First-principles data

Q: What does DFT (r2SCAN) give for rhombohedral InGaZnO4 (R3m) with Mn substituting for 11.1% of the Ga (1.4×10²¹ dopants per cm³) (gallium and zinc occupying different crystal layers, neutral dopant superlattice, r2SCAN cell parameters of the undoped host, SOC excluded) (remark: not checked against measurements; the valence band edge is ill-defined)?
A: The theoretical mean energy of the majority-spin in-gap impurity band above the valence band maximum is 0.17 eV, the theoretical lower edge of the spin-up (majority) impurity band in the bandgap relative to E_V is 0.10 eV, the theoretical top of the majority-spin in-gap impurity band relative to the VBM is 0.22 eV, the fractional occupation of the majority-spin impurity band in the band gap is 100 %, the proportion of the impurity-induced majority-spin gap states residing on manganese is 51 % and the total projected weight on Mn's neighbors of the in-gap impurity states in the majority spin channel is 24 %.

Q: What does hybrid DFT (HSE06) give for Si adatom on a freestanding InSe monolayer (remark: a further charge may be stable)?
A: The stable charge state at midgap Fermi level is 1 e, the upper limit of the stable charge-state range is 2 e and the smallest stable q (signed) is -1 e.

Q: What does LAK on r2SCAN geometries give for a Ga atom (bonded to 4 O; 3.76 Å from the defect) at two interstitial H from a split H2 (charge 0; as one H on metal and a hydroxyl; the metals nearest to either H are Zn at 1.9 Å, In at 1.9 Å, Ga at 2.4 Å, In at 2.5 Å and Zn at 3.2 Å) in low-density amorphous InGaZnO4 (4.75 g/cm³) (remark: such values missed their lab check; a learned potential made the glass; the sign means little, as η is near 1)?
A: The NQCC C_Q for Ga-71 is -15.7 MHz.

Task: estimate the ωB97M-V/SMD//B3LYP-D4 result for the solution-phase oxidation by HO2⁻ of the Si–Ge linkage in Si(GeH3)(SiH3)(OH)–GeH3 (a cluster mimicking SiGe, with water as solvent) (stepwise oxidation mechanism, 3 additional explicit waters, etchant concentration 1 mol/L) (remark: this method missed its lab check).
Answer: electronic energy of the entrance-channel complex relative to the separated-reactant asymptote -72.9 kJ mol⁻¹, ΔE‡_el (separated reactants → TS1, Si-O bond formation) -46.8 kJ mol⁻¹, E_el(adduct intermediate) − E_el(separated reactants) -69.6 kJ mol⁻¹, ZPE-uncorrected electronic energy of TS2 relative to separated reactants, Ge-O forming, Si-Ge and O-O breaking plus H transfer -45.4 kJ mol⁻¹ and electronic energy of the post-reaction complex with respect to the separated reactants -512.8 kJ mol⁻¹

Q: What does harmonic transition-state theory on RPBE//rev-vdW-DF2 give for the surface reaction CH2CCH2_ads → CH2CCH_ads + H_ads on single-crystal Co(0001) (remark: the program warned about an electronic state; the saddle is mainly another motion than the bond's breaking)?
A: The log10 of the forward rate constant in s⁻¹ at 200 °C is 10.3, the log10 of the forward rate constant in s⁻¹ at 300 °C is 10.7 and the log10 of the forward rate constant in s⁻¹ at 400 °C is 11.0.

Task: estimate the HSE06 ΔSCF on r2SCAN+rVV10 geometries result for a C atom (bonded to H, 2 C and Hf; C-C 1.41 to 1.42 Å, C-Hf 2.53 Å; one of 5 alike) of intact adsorbed HfCp2Cl2 on hydroxylated monoclinic ZrO2(-111) surface (4.5 bridging OH/nm²) (θ = 0.75 nm⁻²) (remark: not checked against measurements; partly dissociated, with a bond stretched by over 18%; at best metastable, as a reacted form is lower; a bond of the surface opens).
Answer: core-level C 1s binding-energy shift (relative to C bonded to H, 2 C and Hf in gaseous HfCp2Cl2) -1.31 eV

Q: What does LDA on r2SCAN+rVV10 geometries give for a freestanding (001)-oriented HfO2 thin film 6 cation layers thick, cut from the ferroelectric orthorhombic Pca2_1 phase (polar direction [001], H2O taken up on top and bottom (1 each per 26 Å² cell), faces identified by the polarization of the freshly cut slab) (remark: not checked against measurements; the film left that phase as it relaxed, and what it became depends on the search; sensitive to the arrangement of H)?
A: The vacuum-level shift on going from the negatively to the positively polarised face is -0.46 eV.

Task: estimate the DFT (r2SCAN) result for cleavage along the (11-22) plane of aluminum nitride (AlN) [No. 186] (corrugated cleavage in wurtzite, interlocking depth 0.31 Å, one half Al-terminated, the other N-terminated) (remark: this cut was chosen for its relaxed work, and a flat one may break fewer bonds).
Answer: number of broken bonds per unit area 19.0 per nm²

Q: What does r2SCAN+rVV10 give for the etch step (*O)3SiF + HF(g) + NH3(g) → (*O)2SiF2 + *OH + NH3(g) (HF breaking the Si-O back bond, with NH3 as the proton's relay) on amorphous SiO2 with a surface concentration of 1.4 free –OH sites/nm² (Si center, neighbors before reaction F (1.58 Å), O (1.63 Å), O (1.63 Å) and O (1.65 Å), scission of the 1.65 Å bond, 1.45 nm² cell) (remark: one patch of a glass that a learned potential made; one site of one small amorphous model; the saddle covers only a later part of the step; the surface is metastable, as it has a lower form; so low a frequency is only rough)?
A: The lower limit on the imaginary-mode frequency ν_i at the saddle point is 154 cm-1.

Q: What does DFT (r2SCAN) give for the oxygen–tin complex (OAs–SnGa) in zinc blende gallium arsenide (charge 0, C3v symmetry, local vibrational mode: the only one, 2-fold degenerate)?
A: The harmonic vibrational wavenumber is 408 cm-1, the ω_harm (64-site cell, 1 k-point) is 410 cm-1 and the harmonic vibrational frequency with ¹⁸O substituted for ¹⁶O at the defect O atom is 387 cm-1.

Q: What does ωB97X-D3(BJ) give for the insertion reaction IrH(CO)4 + SiCl2 → Ir(SiHCl2)(CO)4 in the gas phase?
A: The ΔS of reaction at 1 bar and 298 K is -174.5 J/(mol K) and the vibrational zero-point term in Δ_rH is 6.7 kJ mol⁻¹.

Task: estimate the DFT (r2SCAN) result for diffusion of the interstitial Al along the Σ3 (111)[1-10] symmetric tilt grain boundary in rock-salt TiN (remark: not checked against measurements).
Answer: barrier height for diffusive migration along [1-10] 1.73 eV, barrier height for diffusive migration along [11-2] 1.73 eV, migration barrier along the easiest direction, referenced to bulk -0.16 eV and migration barrier in the easiest direction minus the bulk's, plus the segregation energy -0.38 eV

Q: What does ωB97X-D3(BJ) give for MoCl2F4 + HCl → MoCl3F3 + HF (gas-phase protonolysis)?
A: The ΔS‡(298 K, 1 bar) relative to separated reactants on the singlet surface is -152.6 J/(mol K) and the zero-point energy of the singlet transition state relative to the separated reactants is 2.5 kJ mol⁻¹.

Q: What does DD-r2SCAN give for a nickel-for-titanium substitution (NiTi) in anatase titanium dioxide (total spin moment of 2 μB in the +2 charge state and 1 μB in the +1 charge state) (remark: the same atoms are lower as another defect)?
A: The configuration-coordinate difference ΔQ between the q = +2 and q = +1 equilibrium geometries is 2.44 amu^½ Å and the largest single-atom relaxation between charge states +2 and +1 is 0.26 angstrom.

Q: What does harmonic transition-state theory on rev-vdW-DF2 give for the surface step AlCl3* + CuCl* → AlCl4* + Cu* on the Al/Cu-terminated (101) surface of θ-CuAl2 (remark: this method missed its lab check on barriers)?
A: The log10 of the forward rate constant in s⁻¹ at 200 °C, per site at unit coverages is 6.9, the log10 of the forward rate constant in s⁻¹ at 300 °C, per site at unit coverages is 7.8, the log10 of the forward rate constant in s⁻¹ at 400 °C, per site at unit coverages is 8.4 and the log10 of the site-normalized backward rate constant in s⁻¹ at unit coverages, 300 °C is 11.4.

Task: estimate the hybrid DFT (HSE06) result for an added N atom (bonded to 3 Si at 1.81 to 1.84 Å; 2.6 Å into the Si0.75Ge0.25 from the Si0.75Ge0.25/SiO2 interface at the channel's upper face) at N on Si's site with added H (charge 0; 3.2 Å into the Si0.75Ge0.25 from the Si0.75Ge0.25/SiO2 interface at the channel's upper face) in a stack of HfO2/SiO2/strained-Si0.75Ge0.25(001) stack (Si in-plane lattice parameter) (remark: one small model of the interface; the alloy is an ordered stand-in).
Answer: N IAO charge (ground state) -0.96 e

Q: What does DFT (r2SCAN) give for an In atom (bonded to 5 O; to 6 O without the defect; 2.86 Å from the defect) at an O vacancy (charge 0; the missing O was bonded to 3 In and 1 Ga; nearest metals Ga at 1.7 Å, In at 1.9 Å, In at 2.4 Å, In at 2.9 Å and In at 3.5 Å) in amorphous multicomponent oxide with In, Ga and Zn cations in a mole ratio of 10:1:1 (remark: such values missed their lab check, which had only other elements; a learned potential made the glass)?
A: The ¹¹⁵In nuclear quadrupole coupling constant (C_Q) is 279 MHz and the asymmetry parameter of the nuclear quadrupole interaction is 0.23.

Q: What does HISS give for a Si dangling bond (backed by three Si, a centre of the Pb family) with added F near the interface of SiO2 on Si(001) (model 2) (1.1 Å into the Si from interface 1) (remark: one site in one model; the site was built around H, so may be tight; a lower structure may be missing; not checked against measurements)?
A: The ΔE_rxn for passivation (ref. molecular F2, E_F at Si midgap, neg. = exothermic) is -4.91 eV and the reaction energy for passivation by HF with release of 1/2 H2 (E_F at Si mid-gap, negative = exothermic) is -1.87 eV.

Task: estimate the HISS result for a fluorine-for-oxygen substitution (FO) in alpha-beryllium oxide (total spin moment of 0 μB in the -1 charge state and 1 μB in the -2 charge state) (remark: one charge is never the lowest (negative U); such values missed their lab check).
Answer: vertical photoionisation energy for electron release from charge state -2 2.70 eV and vertical transition energy for radiative hole capture, initial charge state -2 8.15 eV

Q: What does LAK on r2SCAN geometries give for GaP (F-43m) with Ge on 1.56% of the Ga sites (3.9×10²⁰ cm⁻³) (periodic array of neutral dopants, at the undoped r2SCAN lattice, no spin-orbit coupling) (remark: not checked against measurements; its carriers are neither clearly free nor bound)?
A: The spin magnetic moment per dopant atom is 0.17 μB, the local magnetic moment of Ge is 0.04 μB and the magnetic moment on the atoms neighboring Ge is 0.05 μB.

Task: estimate the binary-encounter-Bethe (BEB) theory on G0W0 levels//ωB97X-D3(BJ) result for gaseous GeCl3(hfac) (name: trichloro(hexafluoroacetylacetonato)germane) (remark: not checked against measurements).
Answer: 12 eV total electron ionisation (EI) cross-section 0.132 Å², 15 eV total electron ionisation (EI) cross-section 1.84 Å², 20 eV total electron ionisation (EI) cross-section 6.87 Å², 30 eV total electron ionisation (EI) cross-section 16.1 Å², 50 eV total electron ionisation (EI) cross-section 25.5 Å² and 70 eV total electron ionisation (EI) cross-section 28.6 Å²

Q: What does r2SCAN-D4//ωB97X-D3(BJ) give for the gas-phase protolysis SnCl2 + (CH3)3CNH2 → Sn((CH3)3CNH)Cl + HCl?
A: The ΔH of reaction at 298 K is 72.2 kJ mol⁻¹.

Task: estimate the HSE06 on r2SCAN+rVV10 geometries result for layered hexagonal phase of AlN with an yttrium cation fraction of 33.3%, constrained to stay flat (wz (0001) in-plane lattice, ε_∥ = -1%, 1 SQS, Al32Y16N48) (remark: not checked against measurements).
Answer: valence band maximum relative to that of the wurtzite film, aligned at the anions 0.61 eV and bottom of the conduction band relative to that in the wurtzite film after aligning at the anion sites -0.36 eV

Task: estimate the r2SCAN+rVV10 result for single Nb atom on suspended single-layer 1T-TiS2 with one V_S in the top face (landing site for approach from below) (remark: the spin state depends on the k-mesh).
Answer: Hirshfeld-partitioned spin magnetization on Nb 0.02 μB and total magnetization 0.9 μB